Simulation summary

| formula | case | theory | isotropic ¹⁷O hyperfine coupling a [MHz] | axial ¹⁷O hyperfine coupling b (A∥ = a + 2b) [MHz] | quadrupole coupling eQVzz/h of ¹⁷O [MHz] | net spin on the atom (in its Voronoi cell) [electrons] |
|---|---|---|---|---|---|---|
| alpha-quartz SiO₂ | Mg–B defect pair (Mg_{Si}–B_{Si}), charge 0, spin 1/2, about C1 symmetry, nucleus: O with 1 O at 1.33 Å and 1 Mg at 2.12 Å, part of the defect and with the most spin | PBEsol on HSE06 geometries | -22.2 | -99.7 | 16.4 | 0.592 |
| monoclinic HfO₂ | Au dopant on a Hf site (Au_{Hf}), charge +2, spin 1/2, about C1 symmetry, nucleus: O with 1 Au at 2.01 Å and 2 Hf at 2.16 to 2.22 Å, 2.64 Å from the atom with the most spin | PBEsol on HSE06 geometries | -4.60 | -7.76 | -10.1 | 0.049 |